Calculated properties

According to HISS, the boron-magnesium pair (B_C–Mg_Si) in 4H-SiC (on the quasi-cubic site of C and the quasi-cubic site of Si, net spin 1 μB at charge -2 and 0 μB at charge -3) (remark: the pair isn't bound at some charges) has a mass-weighted displacement ΔQ between the charge states (-2/-3) of 0.74 amu^½ Å and a largest displacement of an atom between the charge states (-2/-3) of 0.06 Å.
At the PBEsol on HSE06 geometries level, the selenium-fluorine pair (Se_Si–F_i) in diamond cubic Si (charge 0, spin 1/2, about Cs symmetry, nucleus: Se with 3 Si at 2.41 to 2.42 Å and 1 F at 2.50 Å, part of the defect, 2.42 Å from the atom with the most spin) (remark: probably depends on the cell's size; sensitive to the k-mesh; the isotropic part lacks core polarization; in a test radical the isotropic part was over 25% off the all-electron value) shows an isotropic ⁷⁷Se hyperfine coupling a of 394 MHz and an axial ⁷⁷Se hyperfine coupling b (A∥ = a + 2b) of 17.4 MHz.
According to HSE, the yttrium-vacancy pair (Y_Hf–V_O) in hafnon (HfSiO4) (in its lowest form at each charge) (remark: the pair may not be bound; the supercell may bias an open shell's anisotropy; not checked against measurements) has a change in formation energy at a hydrostatic volume change of -1.5% (charge -2, Fermi level at the valence band top) of 142 meV, a change in formation energy at a hydrostatic volume change of +1.5% (charge -2, Fermi level at the valence band top) of -161 meV, a change in formation energy at -2% biaxial strain in the (001) plane (charge -2, Fermi level at the valence band top) of 116 meV, a change in formation energy at +2% biaxial strain in the (001) plane (charge -2, Fermi level at the valence band top) of -206 meV, a change in formation energy at -1% strain under uniaxial stress along [100] in the most favourable orientation (charge -2, Fermi level at the valence band top) of -10 meV and a change in formation energy at +1% strain under uniaxial stress along [100] in the most favourable orientation (charge -2, Fermi level at the valence band top) of -80 meV.
According to r²SCAN with half a core hole, an O atom (neighbours Ga at 1.81 Å (which has 4 O), Zn at 1.91 Å (4 O), Zn at 1.96 Å (4 O); 2.28 Å from the defect) at an O vacancy (charge +2; the missing O was bonded to 2 Ga and 1 Zn; nearest metals Ga at 2.0 Å, Ga at 2.1 Å, Zn at 2.1 Å, Ga at 2.2 Å and Ga at 3.2 Å) in gallium zinc oxide (amorphous, 1 Ga per 1 Zn) (remark: such values missed their lab check; a learned potential made the glass; includes a lasting rearrangement of the glass) has a shift of the onset of the O K-edge absorption (relative to the same atom without the defect) of -0.99 eV and a shift of the centroid of the O K-edge absorption (relative to the same atom without the defect) of 0.05 eV.
According to RPBE//r²SCAN+rVV10, the reaction Co(OH)* + Cl* → Co vacancy + CoCl(OH)(g) at a top Co atom (originally bonded to 5 Cl) on CoCl2 (10-14) (1.49 nm² cell) (remark: not checked against measurements) has a desorption energy of the etch product of 1.24 eV.
At the r²SCAN level, an O atom (bonded to 1 In and 2 Ga; to 2 In and 2 Ga without the defect; 2.87 Å from the defect) at an O vacancy with one H 6.8 Å away (charge +1; as H on metal; the missing O was bonded to 2 In, 1 Ga and 1 Zn; the metals nearest to the vacant site are Zn at 1.9 Å, In at 1.9 Å, Ga at 2.3 Å, In at 2.5 Å and In at 3.4 Å) in amorphous phase of In-Ga-Zn-O with 3:2:1 cation stoichiometry (remark: such values missed their lab check; a learned potential made the glass; includes a lasting rearrangement of the glass) shows a quadrupole coupling C_Q of ¹⁷O of 4.58 MHz and a field-gradient asymmetry η of 0.61.
At the harmonic transition-state theory on optB88-vdW//rev-vdW-DF2 level, SiHCl3* → SiHCl2* + Cl* over Si-terminated TaSi2(10-12) in the presence of 3.9 N(CH3)2 per nm² (1.53 nm² cell) (remark: the same calculation in rev-vdW-DF2 missed its lab check on clean surfaces' barriers; the layer rearranges into a higher form than its reference, and a lower one may exist; the barrier may be too low, as DFT didn't follow the whole path) shows a log10 of the backward rate constant in s⁻¹ (300 °C, per site at unit coverages) of 4.1.
At the optB88-vdW//rev-vdW-DF2 level, the reaction CuCl* → Cu* + Cl* on Al-terminated θ-CuAl2(001) precovered with 19.2 H per nm² (1.46 nm² cell) (remark: the same calculation in rev-vdW-DF2 missed its lab check on clean surfaces' barriers; the barrier may be too high, as the path starts above the reactants' lowest state; the saddle has no imaginary mode on a rigid slab; the surface itself rearranges; the layer rearranges into a higher form than its reference, and a lower one may exist; the saddle is mainly another motion than the bond's breaking) shows an activation barrier from the adsorbed reactant of 0.63 eV and an energy of the transition state relative to the gas-phase reactant of -2.98 eV.